First-principles data

monoclinic HfO2 (space group P21/c), Lu on Hf's site next to Ti on Hf's site, charge 0, spin 1/2, about C1 symmetry, nucleus: O with 1 Ti at 1.82 Å, 1 Hf at 2.19 Å and 1 Lu at 2.24 Å, 2.58 Å from the atom with the most spin by HSE06 => ¹⁷O A-tensor eigenvalue of smallest magnitude -0.03 MHz, ¹⁷O principal hyperfine coupling constant (middle by magnitude) -0.80 MHz, oxygen-17 hyperfine interaction tensor eigenvalue farthest from zero -44.6 MHz, core contribution to the ¹⁷O Fermi contact term 12.8 MHz
α-Al2O3 (space group R-3c), Ca on Al's site next to interstitial H, charge -1, spin 1/2, about C1 symmetry, nucleus: O with 3 Al at 1.84 to 1.92 Å, 1 H at 2.00 Å and 1 Ca at 2.29 Å, 2.0 Å from the atom with the most spin by HSE06 (remark: this charge is never the stable one) => ¹⁷O A-tensor eigenvalue of smallest magnitude -37.9 MHz, ¹⁷O principal hyperfine coupling constant (middle by magnitude) -38.0 MHz, oxygen-17 hyperfine interaction tensor eigenvalue farthest from zero -78.6 MHz, core contribution to the ¹⁷O Fermi contact term 10.4 MHz